First-principles data

Q: What does DFT-r2SCAN give for HfAlC$_{2}$ (P4/mmm, tetragonal)?
A: The formation energy is -0.17 eV per atom.

Task: estimate the mBEEF result for Nb4WC2N3 (P-6m2).
Answer: formation energy -0.80 eV per atom

Q: What does HSE06+D3(BJ) give for SnPtS$_{2}$Se$_{2}$ (C2/m, monoclinic)?
A: The formation energy is -0.48 eV per atom.

Q: What does DFT-r2SCAN give for ordered Ta$_{0.5}$Nb$_{0.5}$Au$_{4}$ (Cmmm, orthorhombic)?
A: The formation energy is -0.08 eV per atom.

Task: estimate the MACE-MPA-0 (machine-learned potential) result for Mg2Ti4CN (P-3m1).
Answer: formation energy -0.73 eV per atom

Task: estimate the DFT-PBEsol result for β-MoNi$_{4}$.
Answer: formation energy -0.11 eV per atom

Q: What does MACE-MPA-0 (machine-learned potential) give for Sc2Ni8AlIn (Immm)?
A: The formation energy is -0.37 eV per atom.

Q: What does DFT-PBEsol give for InGa4N5 (R3m)?
A: The formation energy is -0.41 eV per atom.

Task: estimate the SOGGA result for K$_{2}$Li$_{2}$SnSe$_{4}$ (C2/m, monoclinic).
Answer: formation energy -0.93 eV per atom

Q: What does PBEsol+D3(BJ) give for CdHg$_{3}$Zn$_{2}$Se$_{6}$ (P3m1, trigonal) (remark: doubtful: it includes the strain energy of another functional's geometry)?
A: The formation energy is -0.32 eV per atom.

Task: estimate the DFT-PBEsol result for ordered Hf$_{0.5}$Ti$_{1.5}$NbN$_{3}$ (P312, trigonal).
Answer: formation energy -1.43 eV per atom

Q: What does AM05 give for BeMg$_{4}$S$_{3}$Te$_{2}$ (R3m, rhombohedral) (remark: doubtful: it includes the strain energy of another functional's geometry)?
A: The formation energy is -0.87 eV per atom.

Task: estimate the DFT-PBEsol result for YCuMnGe2 (I-4m2).
Answer: formation energy -0.49 eV per atom

Q: What does DFT-HSE06 give for ordered ZrAs$_{0.5}$P$_{0.5}$ (R3m, rhombohedral) (remark: doubtful: it includes the strain energy of another functional's geometry)?
A: The formation energy is -1.48 eV per atom.

Q: What does DFT-PBEsol give for Ta3NbRe2 (P4/mmm)?
A: The formation energy is -0.30 eV per atom.

Q: What does DFT-r2SCAN give for In3AlPAs3 (P3m1)?
A: The formation energy is -0.42 eV per atom.

Task: estimate the DFT-r2SCAN result for Cu$_{2}$InBSe$_{4}$ (I$\bar{4}$, tetragonal).
Answer: formation energy -0.34 eV per atom

Task: estimate the DFT-PBEsol result for Pb$_{2}$Si$_{3}$ (R$\bar{3}$m, rhombohedral).
Answer: formation energy 0.40 eV per atom

Task: estimate the DFT-r2SCAN result for Nb6Cu3Ag (Amm2).
Answer: formation energy 0.07 eV per atom

Q: What does MACE-MPA-0 (machine-learned potential) give for BaZrPt (P4/nmm, tetragonal)?
A: The formation energy is -0.64 eV per atom.

Task: estimate the DFT-PBEsol result for Cd3AlB8 (P6/mmm).
Answer: formation energy 0.35 eV per atom

Q: What does DFT-r2SCAN give for SrCaCdAsSb (Cmc2$_{1}$, orthorhombic)?
A: The formation energy is -1.09 eV per atom.

Task: estimate the vdW-DF3-opt1 result for ordered BiTeI$_{0.75}$Cl$_{0.25}$ (Cm, monoclinic) (remark: doubtful: it includes the strain energy of another functional's geometry).
Answer: formation energy -0.54 eV per atom

Q: What does r2SCAN+SOC give for Ga4N2PSb (Cm) (remark: doubtful: it includes the strain energy of another functional's geometry)?
A: The formation energy is -0.07 eV per atom.